1. NaLaHf2O6 in Imm2, Nb substituting for Hf, 1 in 8: DFT (r2SCAN) (remark: doubtful) substitution energy 3.18 eV